First-principles data

v2-sregTM gives Te3P4 (C2/m) a density of states within about 0.4 eV of the Fermi level of 0.262 states/eV per atom.

PBEsol predicts that W2Pd12InGa (I4/mmm) has a volume of 14.8 Å³/atom.

PBEsol predicts that a sheet of B2S2O9 has a calculated widest gap near the Fermi level of 6.986 eV and a calculated gap between filled and empty levels of 6.986 eV.

optPBE-vdW predicts that a neutral N interstitial in SrLaAuGe (F-43m) (32-atom cell) has a density of states within about 0.4 eV of the Fermi level of 0.328 states/eV per atom.

HSE06 predicts that a mercury substitutional on indium (site 3 of 3) in In6AlPSb6 (P1) (1 in 12) has a substitution energy of 1.08 eV.

HSE12s predicts that a (11-20) slab of MgYbGa4 (P-6m2) (4.4 Å film) has a density of states within about 0.2 eV of the Fermi level of 0.508 states/eV per atom.

optB88-vdW predicts that Mg2NbIr (F-43m) has a calculated widest gap near the Fermi level of 0.375 eV and a calculated gap between filled and empty levels of 0.375 eV.

optB88-vdW predicts that a neutral mercury vacancy (next to 4 Se) in HgZn3S2Se2 (P3m1) (48-atom cell, from the pure elements) (remark: doubtful: it includes the strain energy of another functional's geometry) has a formation energy of 0.62 eV.

PBEsol+DMFT gives manganese monoboride (Cmcm) a largest lasting moment of a d shell in the paramagnet of 1.267 μB and a largest instantaneous moment of a d shell of 2.249 μB.

LDA gives Mg2Ga2S5 (P-3m1) a volume of 19.3 Å³/atom.

rev-vdW-DF2 predicts that the (11-20) surface of HfZrCTe (P-3m1) (8.7 Å film) has a work function of 4.17 eV.

r2SCAN predicts that a (100) slab of V2RhGa (I4/mmm) (4.1 Å film) (remark: doubtful: the average over energy may be far from the value at the Fermi level itself, and can even change the other way) has a density of states within about 0.2 eV of the Fermi level of 0.793 states/eV per atom.